Simulation summary

rMS-RPBEl run on tetragonal InAu₂Al (P4/mmm, no. 123) finished: volume per atom = 18.2 Å3/atom